Computed values

compound, symmetry, system, method, remark, result, experiment
Ta3Fe3Ni3Al2Ga, Imm2, -, r2SCAN, -, density ρ 10.63 g/cc; mean NN distance 2.567 Å; a-axis length 4.203 Å; b-axis lattice constant 12.61 Å; length of lattice vector c 5.953 Å; average distance d_avg from Al to the 8 nearest atoms 2.569 Å, -
AISe, Pmn21, -, r2SCAN, -, density ρ 5.565 g/cc; mean NN distance 2.569 Å; a-axis length 4.332 Å; b-axis lattice constant 8.638 Å; length of lattice vector c 6.071 Å; average distance d_avg from Se to the 4 nearest atoms 2.644 Å, "AgInSe2 (chalcopyrite, I-42d): density 5.81 g/cm³ (X-ray)"
SnPbSi2CGe3, Cm, -, r2SCAN, -, "density ρ 5.758 g/cc; mean NN distance 2.240 Å; a-axis length 13.26 Å; b-axis lattice constant 3.931 Å; length of lattice vector c 6.861 Å; ∠(a, c) of the conventional cell 99.25 °", -
Zr4O2SbS, P-6m2, -, r2SCAN, -, density ρ 7.045 g/cc; mean NN distance 2.429 Å; a-axis length 3.468 Å; length of lattice vector c 12.47 Å; avg. NN distance at the O site (6 neighbors) 2.303 Å, -
SnTaNbS4O2, Cm, -, r2SCAN, -, "density ρ 5.139 g/cc; mean NN distance 2.230 Å; a-axis length 11.52 Å; b-axis lattice constant 3.867 Å; length of lattice vector c 8.611 Å; ∠(a, c) of the conventional cell 111.3 °", -
AgGaSSe, R3m, -, r²SCAN+D3(BJ), -, density ρ 5.079 g/cc; mean NN distance 2.434 Å; a-axis length 3.950 Å; length of lattice vector c 41.91 Å; avg. NN distance at the Ag site (4 neighbors) 2.427 Å, -
CsRbLi4Cl6, C2/m, -, HSE06, -, "density ρ 2.634 g/cc; mean NN distance 2.568 Å; a-axis length 6.866 Å; b-axis lattice constant 12.50 Å; length of lattice vector c 6.862 Å; ∠(a, c) of the conventional cell 100.8 °", -
Mo3Se4TeS, Cm, -, r²SCAN+rVV10, -, "density ρ 6.531 g/cc; mean NN distance 2.462 Å; a-axis length 5.823 Å; b-axis lattice constant 10.44 Å; length of lattice vector c 6.388 Å; ∠(a, c) of the conventional cell 90.06 °", -
SrAgPdGe2, I-4m2, -, r2SCAN, -, density ρ 7.226 g/cc; mean NN distance 2.722 Å; a-axis length 4.454 Å; length of lattice vector c 10.36 Å; avg. NN distance at the Ag site (4 neighbors) 2.596 Å, -
YAl2Ga2, I4/mmm, -, PBEsol, -, density ρ 4.821 g/cc; mean NN distance 2.668 Å; a-axis length 4.293 Å; length of lattice vector c 10.55 Å; avg. NN distance at the Al site (5 neighbors) 2.546 Å, -
BaCaSn2O6, Imm2, -, r2SCAN, -, density ρ 6.340 g/cc; mean NN distance 2.150 Å; a-axis length 5.776 Å; b-axis lattice constant 8.066 Å; length of lattice vector c 5.743 Å; avg. NN distance at the Ba site (5 neighbors) 2.706 Å, -
Ba3Y4O9, R-3, -, r2SCAN, -, density ρ 5.542 g/cc; mean NN distance 2.322 Å; a-axis length 6.098 Å; length of lattice vector c 25.45 Å; avg. NN distance at the Y site (6 neighbors) 2.281 Å, -
TiRuAl2, F-43m, "(001) biaxial strain, ε = +1.2%", r2SCAN, -, density ρ 5.853 g/cc; mean NN distance 2.655 Å; shortest Ti nearest-neighbour distance 2.655 Å; distance from Ti to its farthest first-shell neighbor 2.655 Å; strain perpendicular to the (001) plane -1.790 %, -
Bi4Al3N7, R3m, -, PBEsol, -, density ρ 9.371 g/cc; mean NN distance 2.237 Å; a-axis length 3.216 Å; length of lattice vector c 60.25 Å; avg. NN distance at the Bi site (6 neighbors) 2.529 Å, -
TiZrV2Si2, I4mm, -, r2SCAN, -, density ρ 5.335 g/cc; mean NN distance 2.589 Å; a-axis length 3.621 Å; length of lattice vector c 14.11 Å; avg. NN distance at the V site (8 neighbors) 2.562 Å, -
K3BAs2, C2/c, -, r2SCAN, -, "density ρ 2.477 g/cc; mean NN distance 2.517 Å; a-axis length 9.587 Å; b-axis lattice constant 9.071 Å; length of lattice vector c 9.219 Å; ∠(a, c) of the conventional cell 111.6 °", "density 2.464 g/cm³ (monoclinic, calculated from X-ray cell)"
LaHfNi, P4/nmm, -, r2SCAN, -, density ρ 9.146 g/cc; mean NN distance 2.645 Å; a-axis length 4.568 Å; length of lattice vector c 6.545 Å; average distance from the La site to the atoms in its nearest-neighbour shell 2.750 Å, -
Mg3Hf3Ir3InGa2, Imm2, -, HSE06, -, density ρ 11.95 g/cc; mean NN distance 2.744 Å; a-axis length 4.549 Å; b-axis lattice constant 13.64 Å; length of lattice vector c 6.445 Å; average distance d_avg from In to the 8 nearest atoms 2.847 Å, -
LiLu2NbO6, R3, -, PBEsol, -, density ρ 7.282 g/cc; mean NN distance 2.006 Å; a-axis length 5.426 Å; length of lattice vector c 14.64 Å; avg. NN distance at the Lu site (3 neighbors) 2.176 Å, -
V3Mn6ZnCd2, Cmmm, -, r2SCAN, doubtful, density ρ 6.938 g/cc; mean NN distance 2.650 Å; a-axis length 4.448 Å; b-axis lattice constant 13.34 Å; length of lattice vector c 6.233 Å; average distance d_avg from Zn to the 14 nearest atoms 2.931 Å, -
TiAuAl, P-6m2, -, r2SCAN, -, density ρ 9.117 g/cc; mean NN distance 2.659 Å; a-axis length 4.367 Å; length of lattice vector c 2.998 Å; minimum Au–neighbor distance d_min 2.521 Å, -
Sr2MgP2, Cmc21, -, r2SCAN, -, density ρ 3.222 g/cc; mean NN distance 2.770 Å; a-axis length 4.333 Å; b-axis lattice constant 16.42 Å; length of lattice vector c 7.575 Å; average distance from the P site to the atoms in its nearest-neighbour shell 2.957 Å, -
Gd3ScO, Pm-3m, "(001) biaxial strain, ε = -1.2%", PBEsol, not the ground state, density ρ 7.968 g/cc; mean NN distance 2.593 Å; shortest Gd nearest-neighbour distance 2.384 Å; distance from Gd to its farthest first-shell neighbor 2.441 Å; strain perpendicular to the (001) plane 1.127 %, -
W2P, I4/mcm, -, PBEsol, -, density ρ 15.79 g/cc; mean NN distance 2.482 Å; a-axis length 5.705 Å; length of lattice vector c 5.152 Å; avg. NN distance at the P site (10 neighbors) 2.501 Å, -
B3AlP3As, Amm2, -, HSE06, -, density ρ 3.302 g/cc; mean NN distance 2.064 Å; a-axis length 3.380 Å; b-axis lattice constant 6.910 Å; length of lattice vector c 9.786 Å; avg. NN distance at the B site (4 neighbors) 2.059 Å, -
Sr2NbSnO6, I4/m, -, r2SCAN, -, density ρ 5.879 g/cc; mean NN distance 2.138 Å; a-axis length 5.727 Å; length of lattice vector c 8.318 Å; avg. NN distance at the Nb site (6 neighbors) 2.014 Å, -
strontium zincate, P3121, -, r2SCAN, -, density ρ 5.060 g/cc; mean NN distance 2.051 Å; a-axis length 5.681 Å; length of lattice vector c 6.516 Å; average distance d_avg from Sr to the 4 nearest atoms 2.485 Å, -
NaHClF, Pmn21, -, r2SCAN, -, density ρ 2.044 g/cc; mean NN distance 1.558 Å; a-axis length 3.924 Å; b-axis lattice constant 4.963 Å; length of lattice vector c 6.545 Å, -
ReVB2, Amm2, -, r2SCAN, -, density ρ 11.43 g/cc; mean NN distance 2.032 Å; a-axis length 3.004 Å; b-axis lattice constant 3.056 Å; length of lattice vector c 8.190 Å; avg. NN distance at the V site (6 neighbors) 2.229 Å, -
rocksalt strontium monoxide, -, uniaxial [110] strain of +1%, r2SCAN, -, density ρ 4.957 g/cc; mean NN distance 2.580 Å; shortest Sr nearest-neighbour distance 2.580 Å; distance from Sr to its farthest first-shell neighbor 2.594 Å; mean transverse strain ε_trans -0.242 %, "unstrained SrO (cubic, Fm-3m): density 4.99 g/cm³ (single crystal, 300 K)"
ScSnO2, R-3m, -, r2SCAN, -, density ρ 5.463 g/cc; mean NN distance 2.169 Å; a-axis length 3.203 Å; length of lattice vector c 20.08 Å; avg. NN distance at the Sc site (6 neighbors) 2.126 Å, -
Nb3Ni2, I4/mmm, -, r2SCAN, -, density ρ 8.848 g/cc; mean NN distance 2.699 Å; a-axis length 2.737 Å; length of lattice vector c 19.85 Å; avg. NN distance at the Ni site (12 neighbors) 2.712 Å, -